aqueous cleavage of the Si-H bond of SiH-H on an edge of a ten-atom cage cut from silicon and capped with H, as on a (100) face (a cluster model of silicon) by water, adduct-free direct route in pure H₂O, 3 explicit waters in addition to the reactants by PBE0-D3(BJ)/SMD//B3LYP-D4 (remark: this method missed its lab check; the change with temperature is unreliable) -> log10(k$_{Eyring}$/s⁻¹) per bond at 80 °C in pure water -6.3, log10(k$_{Eyring}$/s⁻¹) per bond at 160 °C in pure water -4.4
aqueous cleavage of the Si-O bond of Si(OH)3-OH by HF with HCl, 1 M pre-complexed etchant, +3 explicit H2O, associative route by DLPNO-CCSD(T)/CBS//B3LYP-D4 plus ωB97M-V/SMD solvation (remark: this method missed its lab check; the change with temperature is unreliable) -> log10 k (Eyring, per bond, k in s⁻¹, 80 °C, 1 M preassociated etchant) 2.4
the aqueous cleavage of the Si-N bond of Si(NH2)2(OH)-N(SiH3)2 (a cluster model of silicon nitride) by HF2⁻, 3 further explicit waters, etchant at 1 mol/L, associative path by PBE0-D3(BJ)/SMD//B3LYP-D4 (remark: this method missed its lab check; the change with temperature is unreliable; probably overstates the barrier, as another protonated group would leave first; ωB97M-V's Si-N barriers are far below those from measured etch rates) -> base-10 logarithm of the per-bond Eyring rate in s⁻¹ at 80 °C and an etchant concentration of 1 mol L⁻¹ 4.0
the aqueous cleavage of the Zr-N bond of Zr(OH)3-NH2 (a cluster model of the oxidised surface of a nitride of Zr) by OH⁻, 3 further explicit waters, etchant at 1 mol/L, hydrolysis by r2SCAN-D4/SMD//B3LYP-D4 (remark: this method missed its lab check; the change with temperature is unreliable; the metal has fewer neighbors than in many solids, so may react far more easily than its film; the metal may hold too few waters; ωB97M-V's barriers on metals are below measured ones) -> base-10 logarithm of the per-bond Eyring rate in s⁻¹ at 80 °C and an etchant concentration of 1 mol L⁻¹ 7.4
aqueous cleavage of the Si-O bond of Si(OSiH3)2(CH3)-OSiH3 (a cluster model of a low-k organosilicate) by acetic acid, with 3 extra water molecules treated explicitly, 1 mol L⁻¹ etchant, direct pathway involving no adduct by ωB97M-V/C-PCM//B3LYP-D4 (remark: this method missed its lab check; the change with temperature is unreliable) -> base-10 logarithm of the per-bond Eyring rate in s⁻¹ at 80 °C and an etchant concentration of 1 mol L⁻¹ -4.8
wet-etch step in which aqueous OH⁻ breaks the SiH$_{2}$-Si bond on a Si(100)-like edge of the H-capped Si10 cage, microsolvated by 3 extra waters, 1 mol/L etchant, associative route by LC-ωPBE-D3(BJ)/SMD//B3LYP-D4 (remark: this method missed its lab check; the change with temperature is unreliable) -> base-10 logarithm of the per-bond Eyring rate in s⁻¹ at 80 °C and an etchant concentration of 1 mol L⁻¹ 1.3
Si(OH)$_{3}$-NHSiF$_{3}$ + H$_{3}$O⁺ acid hydrolysis reaction in water (Si–N cleavage, silicon nitride cluster model), microsolvated by 3 extra waters, 1 mol/L etchant, associative route by PBE0-D3(BJ)/SMD//B3LYP-D4 (remark: this method missed its lab check; the change with temperature is unreliable; probably too high, as the hydronium must stay beside the bond; ωB97M-V's Si-N barriers are far below those from measured etch rates) -> base-10 logarithm of the per-bond Eyring rate in s⁻¹ at 80 °C and an etchant concentration of 1 mol L⁻¹ -0.8, base-10 logarithm of the per-bond Eyring rate in s⁻¹ at 160 °C and an etchant concentration of 1 mol L⁻¹ -0.1
Si–O bond-breaking reaction of the SiO$_{2}$ model cluster Si(OSiH$_{3}$)$_{3}$-OH with AcOH in water, microsolvated by 3 extra waters, 1 mol/L etchant, associative route by r2SCAN-D4/SMD//B3LYP-D4 (remark: this method missed its lab check; the change with temperature is unreliable) -> base-10 logarithm of the per-bond Eyring rate in s⁻¹ at 80 °C and an etchant concentration of 1 mol L⁻¹ 1.4
aqueous cleavage of the Si-O bond of Si(OH)2-O in the ring Si(OH)2O(Si(OH)2O)2 (a cluster model of strained SiO2) by water, microsolvated by 3 additional waters, in pure water, associative channel by LC-ωPBE-D3(BJ)/SMD//B3LYP-D4 (remark: this method missed its lab check; the change with temperature is unreliable) -> log10(k$_{Eyring}$/s⁻¹) per bond at 80 °C in pure water -0.8, log10(k$_{Eyring}$/s⁻¹) per bond at 160 °C in pure water -0.1
cleavage of the Ge-H bond in Ge(GeH$_{3}$)(OH)$_{2}$-H (Ge cluster model) by aqueous OH⁻, microsolvated by 3 extra waters, 1 mol/L etchant, associative route by ωB97M-V/C-PCM//B3LYP-D4 (remark: this method missed its lab check; the change with temperature is unreliable; ωB97M-V's barriers for Ge and SiGe are far above those from measured etch rates) -> base-10 logarithm of the per-bond Eyring rate in s⁻¹ at 80 °C and an etchant concentration of 1 mol L⁻¹ -1.1
aqueous cleavage of the B-O bond of [B(OH)2F-OSiH3]⁻ (a cluster model of borosilicate glass) by H3PO4, dissociative reaction path, 1 M etchant, 3 added explicit waters by ωB97M-V/C-PCM//B3LYP-D4 (remark: this method missed its lab check; the change with temperature is unreliable) -> base-10 logarithm of the per-bond Eyring rate in s⁻¹ at 80 °C and an etchant concentration of 1 mol L⁻¹ 7.4, base-10 logarithm of the per-bond Eyring rate in s⁻¹ at 160 °C and an etchant concentration of 1 mol L⁻¹ 6.6
HO$_{2}$⁻-mediated Si–H bond oxidation of the Si model cluster Si(SiH$_{3}$)F$_{2}$–H in water, stepwise oxidation mechanism, 3 additional explicit waters, etchant concentration 1 mol/L by r2SCAN-D4/SMD//B3LYP-D4 (remark: this method missed its lab check; the change with temperature is unreliable) -> base-10 logarithm of the per-bond Eyring rate in s⁻¹ at 80 °C and an etchant concentration of 1 mol L⁻¹ 8.8
cleavage of the Si-H bond in Si(OH)$_{2}$F-H by aqueous F⁻, microsolvated by 3 extra waters, 1 mol/L etchant, associative route by LC-ωPBE-D3(BJ)/SMD//B3LYP-D4 (remark: this method missed its lab check; the change with temperature is unreliable) -> base-10 logarithm of the per-bond Eyring rate in s⁻¹ at 80 °C and an etchant concentration of 1 mol L⁻¹ -1.3
the aqueous cleavage of the Si-H bond of Si(SiH3)2(OH)-H (a cluster model of silicon) by HF2⁻, 3 further explicit waters, etchant at 1 mol/L, associative path by r2SCAN-D4/SMD//B3LYP-D4 (remark: this method missed its lab check; the change with temperature is unreliable) -> base-10 logarithm of the per-bond Eyring rate in s⁻¹ at 80 °C and an etchant concentration of 1 mol L⁻¹ 4.3
aqueous-phase scission of the germanium–silicon bond in GeH(SiH$_{3}$)(OH)-SiH$_{3}$ (a molecular model for SiGe) by the OH⁻ ion, microsolvated by 3 extra waters, 1 mol/L etchant, associative route by LC-ωPBE-D3(BJ)/SMD//B3LYP-D4 (remark: this method missed its lab check; the change with temperature is unreliable; ωB97M-V's barriers for Ge and SiGe are far above those from measured etch rates) -> base-10 logarithm of the per-bond Eyring rate in s⁻¹ at 80 °C and an etchant concentration of 1 mol L⁻¹ -2.9
aqueous oxidation of the Si-C bond of Si(OSiH3)3-CH3 (a cluster model of a low-k organosilicate) by peracetic acid, stepwise oxidation mechanism, 3 additional explicit waters, etchant concentration 1 mol/L by PBE0-D3(BJ)/SMD//B3LYP-D4 (remark: this method missed its lab check; the change with temperature is unreliable) -> base-10 logarithm of the per-bond Eyring rate in s⁻¹ at 80 °C and an etchant concentration of 1 mol L⁻¹ -11.4
the aqueous cleavage of the Si-O bond of SiH2(OH)-OSiH3 (a cluster model of hydrogen silsesquioxane) by HF2⁻, 3 further explicit waters, etchant at 1 mol/L, associative path by r2SCAN-D4/SMD//B3LYP-D4 (remark: this method missed its lab check; the change with temperature is unreliable) -> base-10 logarithm of the per-bond Eyring rate in s⁻¹ at 80 °C and an etchant concentration of 1 mol L⁻¹ 5.5
aqueous-phase Si–N bond breaking by H$_{3}$PO$_{4}$ in silicon nitride modeled by the SiH(OH)$_{2}$-NHSiH$_{3}$ cluster, microsolvated by 3 extra waters, 1 mol/L etchant, associative route by r2SCAN-D4/SMD//B3LYP-D4 (remark: this method missed its lab check; the change with temperature is unreliable; ωB97M-V's Si-N barriers are far below those from measured etch rates) -> base-10 logarithm of the per-bond Eyring rate in s⁻¹ at 80 °C and an etchant concentration of 1 mol L⁻¹ 6.6, base-10 logarithm of the per-bond Eyring rate in s⁻¹ at 160 °C and an etchant concentration of 1 mol L⁻¹ 5.7
aqueous cleavage of the Si-O bond of Si(C(CH3)3)(OH)2-OSiH3 (a cluster model of a low-k film or a silane's monolayer) by F⁻, microsolvated by 3 extra waters, 1 mol/L etchant, associative route by ωB97M-V/C-PCM//B3LYP-D4 (remark: this method missed its lab check; the change with temperature is unreliable) -> base-10 logarithm of the per-bond Eyring rate in s⁻¹ at 80 °C and an etchant concentration of 1 mol L⁻¹ -0.9
In-P hydrolysis step in acidic wet etching of InP (modeled by the InCl$_{2}$(H$_{2}$O)-PH$_{2}$ cluster) with aqueous H$_{3}$O⁺, hydrolytic pathway, 1 M etchant, 3 added explicit waters by r2SCAN-D4/SMD//B3LYP-D4 (remark: this method missed its lab check; the change with temperature is unreliable; the metal has fewer neighbors than in many solids, so may react far more easily than its film; the metal may hold too few waters; ωB97M-V's barriers on metals are below measured ones) -> base-10 logarithm of the per-bond Eyring rate in s⁻¹ at 80 °C and an etchant concentration of 1 mol L⁻¹ 1.9, base-10 logarithm of the per-bond Eyring rate in s⁻¹ at 160 °C and an etchant concentration of 1 mol L⁻¹ 2.0
Si–O scission by OH⁻(aq) at the SiF$_{2}$-O linkage of the ring cluster SiF$_{2}$O(SiH$_{2}$O)$_{2}$ representing strained SiO$_{2}$, microsolvated by 3 extra waters, 1 mol/L etchant, associative route by LC-ωPBE-D3(BJ)/SMD//B3LYP-D4 (remark: this method missed its lab check; the change with temperature is unreliable) -> base-10 logarithm of the per-bond Eyring rate in s⁻¹ at 80 °C and an etchant concentration of 1 mol L⁻¹ 6.5
aqueous-phase Si–O bond scission via O-attack of NH$_{2}$OH on the SiO$_{2}$ model cluster Si(OH)$_{3}$-OSiH$_{3}$, microsolvated by 3 extra waters, 1 mol/L etchant, associative route by ωB97M-V/C-PCM//B3LYP-D4 (remark: this method missed its lab check; the change with temperature is unreliable) -> base-10 logarithm of the per-bond Eyring rate in s⁻¹ at 80 °C and an etchant concentration of 1 mol L⁻¹ -2.0
aqueous hydrolysis of the silicon model compound SiH$_{2}$(OH)-SiH$_{2}$SiH$_{3}$ at the Si-Si bond, adduct-free direct route in pure H₂O, 3 explicit waters in addition to the reactants by LC-ωPBE-D3(BJ)/SMD//B3LYP-D4 (remark: this method missed its lab check; the change with temperature is unreliable) -> log10(k$_{Eyring}$/s⁻¹) per bond at 80 °C in pure water -4.6, log10(k$_{Eyring}$/s⁻¹) per bond at 160 °C in pure water -2.9
aqueous hydrolysis of the silicon model compound SiH$_{2}$(SiH$_{3}$)-SiH$_{3}$ at the Si-Si bond, adduct-free direct route in pure H₂O, 3 explicit waters in addition to the reactants by DLPNO-CCSD(T)/CBS//B3LYP-D4 plus ωB97M-V/SMD solvation (remark: this method missed its lab check; the change with temperature is unreliable) -> log10(k$_{Eyring}$/s⁻¹) per bond at 80 °C in pure water -10.7, log10(k$_{Eyring}$/s⁻¹) per bond at 160 °C in pure water -7.7